First-principles data

PtNiGe2 in Pmn21, (100) surface, 3.6 Å film
functional: DFT-PBE
surface energy σ: 0.88 J/m2

rutile SnO$_{2}$ in P4$_{2}$/mnm, (001) surface, slab thickness = 6.4 Å
functional: PET-OMat-S (machine-learned potential)
surface energy σ: 1.63 J/m2

YScN$_{2}$ in C2/m, (010) surface, slab thickness = 8.3 Å
functional: DFT-PBEsol
surface energy σ: 2.55 J/m2

RuCuAl$_{4}$ in I422, (100) surface, slab thickness = 5.9 Å
functional: DFT (r2SCAN)
surface energy σ: 1.81 J/m2

HfZrO$_{4}$ in P2$_{1}$/m, (010) surface, slab thickness = 3.6 Å
functional: DFT-PBEsol
surface energy σ: 1.00 J/m2

Hf$_{3}$C$_{2}$N in I4/mmm, (001) surface, slab thickness = 6.9 Å
functional: LDA (VWN)
remark: doubtful: it includes the strain energy of another functional's geometry
surface energy σ: 2.22 J/m2

mohite (Cu$_{2}$SnS$_{3}$), (010) surface, slab thickness = 5.7 Å
functional: DFT-PBEsol
surface energy σ: 0.49 J/m2

Cr3GeN in P-421m, (100) surface, 7.9 Å film
functional: DFT-PBE
remark: doubtful
surface energy σ: 2.13 J/m2

W5Mo in Cmmm, (010) surface, 4.5 Å film
functional: DFT-PBE
surface energy σ: 3.06 J/m2

WP$_{2}$ in Cmc2$_{1}$, (010) surface, slab thickness = 16.8 Å
functional: PET-OMAD-S (machine-learned potential)
surface energy σ: 1.45 J/m2

Co$_{2}$B in I4/mcm, (101) surface, slab thickness = 4.8 Å
functional: SevenNet-0 (machine-learned potential)
surface energy σ: 2.46 J/m2

SnGeTe2 in Cm, (010) surface, 10.7 Å film
functional: DFT (r2SCAN)
surface energy σ: 0.30 J/m2

Ta2NbP3 in Amm2, (010) surface, 9.9 Å film
functional: DFT-PBE
remark: doubtful: it includes the strain energy of another functional's geometry
surface energy σ: 2.56 J/m2

GdCuAl$_{3}$ in I4mm, (100) surface, slab thickness = 8.3 Å
functional: DFT-PBEsol
surface energy σ: 1.52 J/m2

MgCd$_{4}$Te$_{5}$ in Imm2, (100) surface, slab thickness = 4.7 Å
functional: DFT-PBE
surface energy σ: 0.18 J/m2

ScInAlN$_{3}$ in P3m1, (11$\bar{2}$0) surface, slab thickness = 4.7 Å
functional: DFT-PBEsol
surface energy σ: 2.47 J/m2

HfTiSi$_{2}$ in P2$_{1}$/m, (010) surface, slab thickness = 7.4 Å
functional: optB86b-vdW
remark: doubtful: it includes the strain energy of another functional's geometry
surface energy σ: 2.14 J/m2

CrMnTe$_{2}$ in P$\bar{3}$m1, (10$\bar{1}$0) surface, slab thickness = 7.1 Å
functional: DFT-PBE
remark: doubtful: it includes the strain energy of another functional's geometry
surface energy σ: 0.46 J/m2

ZnSnO$_{3}$ in C2/m, (001) surface, slab thickness = 5.9 Å
functional: rigid-ion Morse (force field)
surface energy σ: 1.07 J/m2

FeCoNi in I4mm, (100) surface, slab thickness = 4.9 Å
functional: EAM (force field)
surface energy σ: 2.00 J/m2

Ga$_{2}$AlAs$_{3}$ in Imm2, (010) surface, slab thickness = 18.1 Å
functional: DFT (r2SCAN)
remark: doubtful: it includes the strain energy of another functional's geometry
surface energy σ: 0.71 J/m2

lautite (CuAsS) in Pnma, (001) surface, 10.9 Å film
functional: DFT-PBEsol
surface energy σ: 1.14 J/m2

Sr$_{3}$As$_{4}$ in Fdd2, (010) surface, slab thickness = 4.4 Å
functional: SCAN
remark: doubtful: it includes the strain energy of another functional's geometry
surface energy σ: 0.56 J/m2

CoNi$_{2}$Si$_{6}$ in Immm, (100) surface, slab thickness = 7.6 Å
functional: MACE-MPA-0 (machine-learned potential)
surface energy σ: 1.33 J/m2